{"compound": "SnSi3O8", "space_group": "Cmmm", "method": "r2SCAN", "calculated E_g [eV]": 4.2}